DFT results

Formula, Space group, Case, Theory, Volume [Å³/atom]
In2LiPd, No. 225, -, PBEsol, 17.3
PtSnHfSe6, No. 146, -1.2% (0001) biaxial strain, r2SCAN+rVV10, 24.6
ZnLiRbTe2, No. 156, -, r²SCAN, 31.0
CdMgB4C4, No. 10, -, r²SCAN, 10.0